Simulation summary

Calculations on LiNa4Br5 (space group I4/mmm, tetragonal) (+0.5% uniaxial deformation along [001]) with DFT (PBE) yield a volume of 26.4 Å³/atom. With DFT (PBE), we obtain for TiLi5P3 (space group C2/c, monoclinic) a hole mass (harmonic mean over directions) of 1.052 m_e.